Q: What does r2SCAN+rVV10 give for monoclinic TaAuSe (P2/m)?
A: The formation energy is -0.45 eV/atom.

Q: What does r2SCAN+rVV10 give for monoclinic Sn2Sc2O5 (P2_1/c)?
A: The formation energy is -2.77 eV/atom.

Task: estimate the r2SCAN meta-GGA result for rhombohedral V8AlN9 (R-3m).
Answer: formation energy -1.35 eV/atom

Q: What does r2SCAN meta-GGA give for orthorhombic Ta6ScGe (Cmcm)?
A: The formation energy is -0.22 eV/atom.

Task: estimate the r2SCAN meta-GGA result for orthorhombic AlCo2CaSi2 (Amm2).
Answer: formation energy -0.48 eV/atom

Task: estimate the r2SCAN meta-GGA result for cubic Mg3LaN3 (I4_132).
Answer: formation energy -0.84 eV/atom

Task: estimate the r2SCAN+rVV10 result for monoclinic Al3BiTe6 (P2_1/c).
Answer: formation energy -0.47 eV/atom

Task: estimate the r2SCAN+rVV10 result for orthorhombic Cd3Mg2S5 (Imm2).
Answer: formation energy -1.13 eV/atom

Task: estimate the r2SCAN+rVV10 result for orthorhombic Sc2CuTeO6 (Pnma).
Answer: formation energy -2.43 eV/atom

Task: estimate the r2SCAN+U result for CoMnO2(BO3) (P21/c).
Answer: formation energy -1.84 eV/atom

Q: What does r2SCAN+rVV10 give for LaYHfSe5 (Pmc21)?
A: The formation energy is -1.97 eV/atom.

Q: What does r2SCAN meta-GGA give for tetragonal CoGeS3 (P4_2/mnm)?
A: The formation energy is -0.43 eV/atom.

Q: What does r2SCAN+U give for hexagonal KMn3Fe2O11H3 (P6_3/m)?
A: The formation energy is -1.68 eV/atom.

Q: What does r2SCAN+rVV10 give for monoclinic CBi (C2/m)?
A: The formation energy is 0.04 eV/atom.

Task: estimate the r2SCAN meta-GGA result for LuTaRu4Sn2 (I41/amd).
Answer: formation energy -0.53 eV/atom

Task: estimate the r2SCAN meta-GGA result for orthorhombic Ru3O4 (C222_1).
Answer: formation energy -0.93 eV/atom

Task: estimate the r2SCAN meta-GGA result for orthorhombic CaB2H8 (Fddd).
Answer: formation energy -0.10 eV/atom

Q: What does r2SCAN meta-GGA give for cubic In4C4PH12ClF12 (F-43m)?
A: The formation energy is -1.43 eV/atom.

Q: What does r2SCAN+rVV10 give for orthorhombic VRhS3 (Pnma)?
A: The formation energy is -0.90 eV/atom.

Q: What does r2SCAN+rVV10 give for tetragonal Hg2Cu2O5 (P4/mmm)?
A: The formation energy is -0.27 eV/atom.

Task: estimate the r2SCAN+U result for monoclinic CuMnC2O6 (C2/m).
Answer: formation energy -1.47 eV/atom

Task: estimate the r2SCAN meta-GGA result for monoclinic TiHfK2Te4 (P2/m) (treated as non-magnetic).
Answer: formation energy -1.03 eV/atom

Task: estimate the r2SCAN meta-GGA result for tetragonal Sr5P2O2 (P4_2/mbc).
Answer: formation energy -2.02 eV/atom

Q: What does r2SCAN+rVV10 give for monoclinic NbCrYO7 (P2/c)?
A: The formation energy is -2.73 eV/atom.

Q: What does r2SCAN meta-GGA give for ZnGa2SiO6 (Aem2)?
A: The formation energy is -2.25 eV/atom.

Q: What does r2SCAN meta-GGA give for monoclinic AlGa3O3 (C2/m)?
A: The formation energy is -1.78 eV/atom.

Q: What does r2SCAN meta-GGA give for triclinic MnSrN2 (P-1)?
A: The formation energy is -0.74 eV/atom.

Q: What does r2SCAN+rVV10 give for orthorhombic LiNaS (Pnma)?
A: The formation energy is -1.41 eV/atom.

Q: What does r2SCAN meta-GGA give for TiW2Ni (P21/m)?
A: The formation energy is -0.20 eV/atom.

Task: estimate the r2SCAN meta-GGA result for ZnScN (Pbcm).
Answer: formation energy -1.43 eV/atom

Task: estimate the r2SCAN meta-GGA result for orthorhombic Al5AuSi4 (Cmcm).
Answer: formation energy -0.01 eV/atom

Task: estimate the r2SCAN+rVV10 result for monoclinic BiAuO5S (C2/c).
Answer: formation energy -1.14 eV/atom